Calculated properties

When the Pb(Hf) defect in Zr₃HfN₄ [P6̄m2] (1 in every 4 substituted) is calculated with vdW-DF-cx, the density of states within about 0.4 eV of the Fermi level is 0.280 states/eV per atom. We ran DFT-r2SCAN on SnAg₅Au₆ [C2/m] and found that its density of states within about 0.4 eV of the Fermi level is 0.272 states/eV per atom. When O substituting for N in SrLaRh2N2 [P-4m2] (1 in 8) is calculated with DFT-r2SCAN, the density of states within about 0.4 eV of the Fermi level is 0.414 states/eV per atom. We ran HSE03 on Ba2MgSbO6 [Fm-3m] and found that its density of states within about 0.4 eV of the Fermi level is 0.602 states/eV per atom. When the Al(B) defect in RuB₂ [Pmmn] (1 in every 16 substituted) is calculated with rev-vdW-DF2, the density of states within about 0.4 eV of the Fermi level is 0.275 states/eV per atom. We ran DFT (LDA) on CuAuTiHf [P4mm] and found that its density of states within about 0.4 eV of the Fermi level is 0.565 states/eV per atom. When the N(O) defect (next to 3 Sn) in Sn₃Mn₂O₈ [C2/m] (1 in every 16 substituted) is calculated with DFT-PBEsol, the density of states within about 0.4 eV of the Fermi level is 0.114 states/eV per atom, the spin polarisation near the Fermi level is 98.01 %, the net spin moment of the cell is 19 μB and the largest spin moment on one atom is 4.057 μB. We ran r2SCAN+D3(BJ) on the Teᵢ⁰ defect in Ti₂SbTe₂ [R3̄m] (35 atoms per supercell) and found that its density of states within about 0.4 eV of the Fermi level is 0.670 states/eV per atom. When Rh₂CaGeP [I4mm] is calculated with DFT-HSE06, the density of states within about 0.4 eV of the Fermi level is 0.340 states/eV per atom. When CrPbCs₂Cl₆ [I4/m] is calculated with MS-PBEl, the density of states within about 0.4 eV of the Fermi level is 0.202 states/eV per atom, the spin polarisation near the Fermi level is 100 % and the largest spin moment on one atom is 3.649 μB. When the Nᵢ⁰ defect in ZnCu₁₄Au [Amm2] (48 atoms per supercell) is calculated with DFT-r2SCAN, the density of states within about 0.4 eV of the Fermi level is 0.281 states/eV per atom. We ran DFT-PBEsol on SnAuPd₃Sr₂Ge₃ [Cm] and found that its density of states within about 0.4 eV of the Fermi level is 0.475 states/eV per atom and its energy of mixing from Sr2Pd4SnGe3 and Sr2Au4SnGe3 in the P-4m2 structure is -0.576 meV/atom.